SrCaSi(100)/TiO2(101) (I4_1/amd) by r2SCAN+rVV10 → work per unit area to separate the interface into two free surfaces 1.44 J/m², minimum atom–atom distance between film and substrate 2.18 Å, interface dipole (ID) -2.75 eV
film of Ba3GeO(010) on SrSi6N8(010) by r2SCAN+rVV10 with HSE06 band edges → valence-band edge of the film above that of the substrate 2.34 eV, conduction-band edge of the film above that of the substrate -1.52 eV
crystalline WC on amorphous HfO2 with 4.5 O/nm² between them by r2SCAN with HSE06 band edges (remark: a learned potential made the glass; doubtful) → hole injection barrier 2.829 eV
Ni3N(10-11)/MoSe2(0001) by r2SCAN+rVV10 (remark: this method failed a lab check: work of separation) → work per unit area to separate the interface into two free surfaces 1.53 J/m²
RhPb/AlN(000-1) Schottky junction by DFT (r2SCAN) → energy per unit interface area 2.01 J/m²
cubic C(111)/NiSi2(111) by r2SCAN+rVV10 (remark: this method missed its lab check) → out-of-plane static dielectric constant of the film 5.86
crystalline Zr3W on amorphous HfO2 with 4.5 O/nm² between them by r2SCAN with HSE06 band edges (remark: a learned potential made the glass; doubtful) → hole injection barrier 4.419 eV
TaRh3 on Ge(001) by DFT (r2SCAN) → energy per unit interface area 0.54 J/m²
film of cubic CdS(110) on MgTe2O5(001) by r2SCAN+rVV10 with HSE06 band edges → valence-band edge of the film above that of the substrate -0.61 eV, conduction-band edge of the film above that of the substrate -1.77 eV
interface of β-Al0.5Ga1.5O3 with β-AlIn0.25Ga0.75O3 on β-AlIn0.25Ga0.75O3(001) by a dielectric-dependent hybrid with spin–orbit coupling → conduction-band edge of the second layer above that of the first layer 0.149 eV, calculated energy gap of the first layer 5.475 eV, calculated energy gap of the second layer 5.753 eV
film of ZnGeAs2(110) on CuGaSe2(110) by r2SCAN+rVV10 with HSE06 band edges (remark: not checked against measurements) → valence-band edge of the film above that of the substrate 0.46 eV, conduction-band edge of the film above that of the substrate 0.12 eV
GaN/Si0.6Nb0.4O1.6N0.4 interface by r2SCAN with hybrid band edges (remark: a learned potential made the glass; this method failed a lab check: barrier for electrons) → conduction-band edge of the insulator above that of the semiconductor 1.511 eV